Sc2B3C (space group P6/mmm, hexagonal)
functional: PBEsol
modulus of elasticity in shear: 224 GPa
Young's modulus: 500 GPa

Ru5Os3PdPt (space group R-3m)
functional: HSE06+D3
site magnetic moment (max.): 0.40 Bohr magnetons
magnetisation μ0M: 0.07 T

CaHgO2 (space group R-3m, rhombohedral)
functional: HSEsol
volume per atom: 17 Å^3/atom

CuCd2InS4 (space group I-42m)
functional: r²SCAN
computed band gap: 0.6 eV

Sc4Se3SCl4 (space group P21/m, monoclinic)
functional: r2SCAN+D4
ρ_calc: 3.33 g/cm³
E_compound − E_competing phases: 10 meV per atom

CsAgZrTe2S (space group Cmcm, orthorhombic)
functional: r2SCAN+rVV10
ρ_calc: 5.68 g/cm³
E_compound − E_competing phases: 122 meV per atom
cohesive energy: 4.06 eV/atom

BiGeTe3 (space group C2/m, monoclinic)
functional: r2SCAN+rVV10
bulk modulus B: 23 GPa

PbSnSe2 (space group Amm2, orthorhombic)
functional: HSE06
computed band gap: 0.8 eV

Hf3Sn2O8 (space group Pc, monoclinic)
functional: HSE06
computed minimum direct band gap: 3.29 eV
computed band gap with SOC: 3.13 eV

LiInI2 (space group I-42d, tetragonal), (110) face
functional: r2SCAN+rVV10
E_surf: 0.1 J m-2

AlTi14NbO32 (space group I-4m2, tetragonal), NM calculation
functional: r2SCAN+U
enthalpy of formation: -3.3 eV/atom

Mn4AlBi2Sb2 (space group P42/m)
functional: r²SCAN
enthalpy of formation: -0.1 eV/atom

Li4TiSe4 (space group Pnma, orthorhombic), (011) face
functional: r2SCAN+rVV10
E_surf: 0.4 J m-2

Cd2PI (space group Pna21, orthorhombic), Na on the Cd site
functional: r2SCAN, against HSE06's band edges
donor level below the CBM: 1.21 eV
acceptor ionisation energy (EA − EV): 0.92 eV
min(ET − EV, EC − ET) for the deepest defect level: 0.92 eV

Li2InGaSi2Te2Se6 (space group P1)
functional: r2SCAN+rVV10
volume per atom: 26 Å^3/atom

Ti3TaN5 (space group Cmmm, orthorhombic)
functional: r²SCAN
volume per atom: 10 Å^3/atom

Zr3Ta8C7 (space group P-3m1), (10-16) surface
functional: r²SCAN
work function: 4.1 eV

TaNb2Re3 (space group P-3m1, trigonal), (01-12) face
functional: r²SCAN
work function: 4.7 eV

SrCaLaBiO6 (space group Pc, monoclinic), (001) face
functional: r²SCAN
remark: may be polar
E_surf: 1.2 J m-2

NaAgSc2O4 (space group P63/mmc)
functional: r2SCAN+rVV10
ρ_calc: 4.71 g/cm³
E_compound − E_competing phases: 1 meV per atom
cohesive energy: 5.86 eV/atom

YHfN2 (space group R-3m)
functional: PBEsol
enthalpy of formation: -1.9 eV/atom

DyMgNi4 (space group F-43m)
functional: r²SCAN
modulus of elasticity in shear: 64 GPa
Young's modulus: 166 GPa

Na3TaS4 (space group P-421c, tetragonal)
functional: r²SCAN
volume per atom: 23 Å^3/atom

In2Ti2Nb2N3 (space group P-3m1, trigonal)
functional: r²SCAN
ρ_calc: 7.54 g/cm³
E_compound − E_competing phases: 65 meV per atom
cohesive energy: 5.75 eV/atom
Fermi-level density of states: 0.31 per eV per atom